Calculated properties

## Ga₀.₆₃₃Ru₀.₃₆₇Sb (space group F4̄3m), random solid solution
r²SCAN+rVV10 results
remark: The cell didn't keep the structure that is given, since its atoms moved up to 2.6 Å from their sites and it was strained by 10%, so its values are those of a distorted form
average volume per atom: 24 A^3/atom

## inverse perovskite InDy₃N, (110) surface, terminated by a half-occupied layer of Dy, with DyInN beneath
r²SCAN results
E_surf: 1.5 J/m^2

## rock-salt BaO (space group Fm-3m)
r²SCAN results
computed minimum direct band gap: 2.38 eV
experiment: smallest direct gap 3.98 eV (NaCl type, single crystal, 2 K, direct gap at X point)

## PdRhMg₄ (space group P4/mmm), (100) surface, terminated by a half-occupied layer of Mg₂Rh, with Mg₂Pd beneath
r²SCAN results
perpendicular relaxation of the outermost magnesium atoms away from the slab's central plane: 0.17 Å
perpendicular relaxation of the outermost rhodium atoms away from the slab's central plane: -0.31 Å

## eta-Zn₂Mg (space group P6₃/mmc), (101̄1) surface, terminated by 2 Zn, with Zn beneath and, on the other side, Mg-terminated, with MgZn beneath
r²SCAN results
γ_avg: 1.04 J/m^2
average isotropic surface stress (positive = tensile): 1.5 N/m

## chalcopyrite silver indium disulfide, sulfur vacancy
r²SCAN with HSE06 band edges results
remark: further charges may be stable
(2+/0) level relative to the valence band maximum: 0.45 eV
(2+/0) level's depth below the conduction band minimum: 1.01 eV

## Ga₂Cu₂Se₃S (space group C2)
r²SCAN results
computed band gap: 0.7 eV
experiment: CuGaS0.5Se1.5 (alloy, I-42d): optical gap 1.67 eV (absorption)

## Ca₂SrO₃ (space group P3̄m1), calcium vacancy, optimal growth conditions for forming the defect
r²SCAN with HSE06 band edges results
E_f(q = +1, EF = E_VBM): 3.89 eV
E_f(q = -1, EF = E_VBM): 4.38 eV
E_f(q = -2, EF = E_VBM): 5.83 eV

## V₃Ge₀.₂₅As₀.₇₅ (space group Pm3̄n), random solid solution
r²SCAN results
⟨dNN(V–Ge)⟩: 2.64 Å
⟨dNN(V–As)⟩: 2.63 Å

## TlLi₅O₄ (space group P4₂/nmc), oxygen vacancy, at (x, y, z) = (0.25, 0.64, 0.02), Wyckoff 8g
r²SCAN with HSE06 band edges results
remark: further charges may be stable
unpaired-spin count for q = +2: 0.00
unpaired-spin count for q = +1: 1
unpaired-spin count for q = 0: 0.00

## CdHg₂S₃ (space group Cmc2₁), (110) surface, HgCdS₂-terminated, with HgCdS₂ beneath, from the bulk band edges
r²SCAN+rVV10 results
ionization potential: 5.8 eV

## copper cadmium tin sulphide (space group Pmn2₁), antimony-on-tin substitution, optimal growth conditions for forming the defect
r²SCAN with HSE06 band edges results
E_f(q = +1, EF = E_VBM): 0.31 eV
E_f(q = 0, EF = E_VBM): 0.99 eV
E_f(q = -1, EF = E_VBM): 1.74 eV